Computed values

Formula & Symmetry & Theory & Remark & Cell volume per atom [A^3/atom] \\
\hline
K3NaS4O10 & Pm & MACE-MPA-0 (machine-learned potential) & doubtful: it relaxed to a cell whose proportions differ from the given one's by over 8% & 18 \\
SbN2F5 & Immm & PBEsol+D3 & doubtful: it relaxed to a cell whose proportions differ from the given one's by over 8% & 15 \\
PtAu$_{2}$Cu$_{4}$ & I4/mmm & MACE-MPA-0 (machine-learned potential) & - & 16 \\
Li3CuCl4 & I-42m & mBEEF & - & 20 \\